| Crystal | Space group | Method | Result |
|---|---|---|---|
| Sr2BiFeO6 | I4/m, tetragonal | r²SCAN+U | energy offset ΔE to the next same-spin valence band 0.44 eV |
| Li4Co5SnO12 | C2/m | r²SCAN+U | energy offset ΔE to the next same-spin valence band 0.01 eV |
| AgBi2O4 | P4/ncc, tetragonal | r²SCAN | energy offset ΔE to the next same-spin valence band 0.02 eV |
| KMoTeO6 | P-31c, trigonal | r²SCAN | energy offset ΔE to the next same-spin valence band 0.00 eV |
| SrAg(CO3)2 | C2/c, monoclinic | r²SCAN | energy offset ΔE to the next same-spin valence band 0.24 eV |
| Li2MnI5 | Cm, monoclinic | r²SCAN+U+rVV10 | energy offset ΔE to the next same-spin valence band 0.06 eV |
| PbGdCuSe3 | Cmcm, orthorhombic | r²SCAN+rVV10 | energy offset ΔE to the next same-spin valence band 0.01 eV |
| Ti19O30 | P1, triclinic | r²SCAN+U | energy offset ΔE to the next same-spin valence band 0.04 eV |
| NiVF6 | P-1 | r²SCAN+U | energy offset ΔE to the next same-spin valence band 1.33 eV |
| CoCrF5 | Immm, orthorhombic | r²SCAN+U | energy offset ΔE to the next same-spin valence band 0.03 eV |
| NiIn2GeO6 | R3, rhombohedral | r²SCAN+U | energy offset ΔE to the next same-spin valence band 0.00 eV |
| MgMnP2O7 | P21/c, monoclinic | r²SCAN+U | energy offset ΔE to the next same-spin valence band 0.16 eV |
| CeNiCl6 | P-31m | r²SCAN+U+rVV10 | energy offset ΔE to the next same-spin valence band 0.00 eV |
| Ag2MnSiSe4 | I-42m, tetragonal | r²SCAN+rVV10 | energy offset ΔE to the next same-spin valence band 0.00 eV |
| Rb2NpSbTe4 | P2/m, monoclinic | r²SCAN+rVV10 | energy offset ΔE to the next same-spin valence band 0.00 eV |
| MgFe2O5 | Cmcm | r²SCAN+U | energy offset ΔE to the next same-spin valence band 0.00 eV |
| CsKMnCl4 | P21/m, monoclinic | r²SCAN+U+rVV10 | energy offset ΔE to the next same-spin valence band 0.15 eV |
| NbVO4 | C2/m, monoclinic | r²SCAN+U | energy offset ΔE to the next same-spin valence band 0.00 eV |
| LiAgTcCl6 | P-31c, trigonal | r²SCAN | energy offset ΔE to the next same-spin valence band 0.05 eV |
| RbAgCuF6 | C2, monoclinic | r²SCAN | energy offset ΔE to the next same-spin valence band 0.29 eV |
| MgCrBO4 | Pnma | r²SCAN+U | energy offset ΔE to the next same-spin valence band 0.00 eV |
| Rb2NpF7 | C2/c | r²SCAN | energy offset ΔE to the next same-spin valence band 0.00 eV; absolute VBM↑–VBM↓ separation 1.50 eV |
| Ce2SiS5 | P21/c, monoclinic | r²SCAN | energy offset ΔE to the next same-spin valence band 0.00 eV; absolute VBM↑–VBM↓ separation 0.03 eV |
| SrEuH2Br2 | P4mm, tetragonal | r²SCAN | energy offset ΔE to the next same-spin valence band 0.00 eV |
| AgIrF5 | C2/c, monoclinic | r²SCAN | energy offset ΔE to the next same-spin valence band 0.00 eV |
| Sr2CaNpO6 | P21/c, monoclinic | r²SCAN | energy offset ΔE to the next same-spin valence band 0.00 eV; absolute VBM↑–VBM↓ separation 0.73 eV |
| Mn2SnF6 | P-31m, trigonal | r²SCAN+U | energy offset ΔE to the next same-spin valence band 0.10 eV |
| Rb3TlOs2O8 | P-3m1, trigonal | r²SCAN | energy offset ΔE to the next same-spin valence band 0.00 eV |
| ZnNi4O8 | R-3m, rhombohedral | r²SCAN+U | energy offset ΔE to the next same-spin valence band 0.46 eV |
| YbBi2O4Br | P4/mmm, tetragonal | r²SCAN | energy offset ΔE to the next same-spin valence band 0.02 eV |
| KCu2OsBr8 | P-1 | r²SCAN+rVV10 | energy offset ΔE to the next same-spin valence band 0.13 eV |
| potassium hexachlorotungstate(V) (KWCl6) | C2/c, monoclinic | r²SCAN+U+rVV10 | energy offset ΔE to the next same-spin valence band 0.80 eV |